In2AuCuPd6 [P-1] was studied in DFT-r2SCAN, where its density of states within about 0.4 eV of the Fermi level equals 0.375 states/eV per atom.

SnGe3Si10 [R3m] (+2% equibiaxial strain in (0001)) was studied in revTPSS, where its density of states within about 0.4 eV of the Fermi level equals 0.080 states/eV per atom.

AlW5Ta6 [Immm] was studied in HISS, where its density of states within about 0.4 eV of the Fermi level equals 0.582 states/eV per atom.

In2Y4O [P2_1/m] was studied in vdW-DF2, where its density of states within about 0.4 eV of the Fermi level equals 0.715 states/eV per atom.

Within DFT-PBEsol, CuCaSrO2F2 [Cmcm] is found to have a density of states within about 0.4 eV of the Fermi level of 0.111 states/eV per atom, a shear modulus (Hill average) of 52.26 GPa, a Young's modulus (Hill average) of 134.6 GPa, a Poisson's ratio (Hill average) of 0.288, a longitudinal speed of sound in a polycrystal of 6.107 km/s and a transverse speed of sound in a polycrystal of 3.333 km/s.

Within DFT-r2SCAN, Ag3TeF8 [C222] is found to have a density of states within about 0.4 eV of the Fermi level of 0.463 states/eV per atom.

Within WC, CuGe2SSe2 [P3m1] is found to have a density of states within about 0.4 eV of the Fermi level of 0.338 states/eV per atom.

Al7Au2Y3 [R-3m] was studied in DFT-HSE06, where its density of states within about 0.4 eV of the Fermi level equals 0.290 states/eV per atom.

Within WC, AlAuSr [Pnma] is found to have a density of states within about 0.4 eV of the Fermi level of 0.481 states/eV per atom.

Within DFT-HSE06, Al4MoNb3 [Amm2] is found to have a density of states within about 0.4 eV of the Fermi level of 0.540 states/eV per atom.

Within DFT-r2SCAN, Ag10Au2In3Ga [Pmmm] (on the lattice of Ag10Au2In3Bi) (remark: doubtful) is found to have a density of states within about 0.4 eV of the Fermi level of 0.356 states/eV per atom.

Within vdW-DF, Sr2VNbO6 [C2/m] (no spin) is found to have a density of states within about 0.4 eV of the Fermi level of 0.426 states/eV per atom.

Within DFT-HSE06, RuPuB4 [Cmmm] (under uniaxial strain of +1% in the [010] direction) (remark: not the ground state) is found to have a density of states within about 0.4 eV of the Fermi level of 0.121 states/eV per atom, a spin polarisation near the Fermi level of 23.45 % and a largest spin moment on one atom of 4.419 μB.

Co6ZrP4 [P-6m2] (+1.2% equibiaxial strain in (10-10)) was studied in DFT-r2SCAN, where its density of states within about 0.4 eV of the Fermi level equals 0.660 states/eV per atom, its energy relative to the unstrained cell equals 4.164 meV/atom and its mean in-plane stress, positive in tension equals 4.966 GPa.

Within WC, AgLiCsF6 [P-31c] (remark: doubtful: the average over energy may be far from the value at the Fermi level itself, and can even change the other way) is found to have a density of states within about 0.4 eV of the Fermi level of 0.603 states/eV per atom.

Cr3Sr2O3S2 [Pbam] was studied in DFT-r2SCAN, where its density of states within about 0.4 eV of the Fermi level equals 0.134 states/eV per atom, its spin polarisation near the Fermi level equals 90.51 % and its largest spin moment on one atom equals 3.704 μB.

Within DFT-PBEsol, Nb5B6 [Cmmm] (-0.8% equibiaxial strain in (100)) is found to have a density of states within about 0.4 eV of the Fermi level of 0.273 states/eV per atom, an energy relative to the unstrained cell of 2.694 meV/atom and a mean in-plane stress, positive in tension of -5.054 GPa.

Within SCAN, TaSi6CGe6 [Cm] is found to have a density of states within about 0.4 eV of the Fermi level of 0.287 states/eV per atom.

Within DFT-r2SCAN, Sn3Mn13 [Pm-3m] (remark: doubtful: the cell isn't fully relaxed) is found to have a density of states within about 0.4 eV of the Fermi level of 0.861 states/eV per atom, a spin polarisation near the Fermi level of -51.64 % and a largest spin moment on one atom of 3.888 μB.

Within DFT (LDA), Mo5Ge3 [I4/mcm] (under uniaxial strain of +1.5% in the [001] direction) is found to have a density of states within about 0.4 eV of the Fermi level of 0.713 states/eV per atom.

Zn2Ca3Sr3 [Pmma] was studied in BEEF-vdW, where its density of states within about 0.4 eV of the Fermi level equals 1.014 states/eV per atom.

Cu4CaSbAs [Cmmm] was studied in DFT-HSE06, where its density of states within about 0.4 eV of the Fermi level equals 0.136 states/eV per atom.

Within DFT-PBEsol, MnNi [P4/mmm] is found to have a density of states within about 0.4 eV of the Fermi level of 1.074 states/eV per atom, a shear modulus (Hill average) of 107.8 GPa, a Young's modulus (Hill average) of 270.2 GPa, a largest spin moment on one atom of 2.708 μB, a Poisson's ratio (Hill average) of 0.253 and a longitudinal speed of sound in a polycrystal of 6.155 km/s.

Ag3NiCo3Ru [P1] (P1-type order, 40% pairs of dissimilar atoms) was studied in DFT (LDA), where its density of states within about 0.4 eV of the Fermi level equals 1.073 states/eV per atom, its spin polarisation near the Fermi level equals -44.84 % and its largest spin moment on one atom equals 1.679 μB.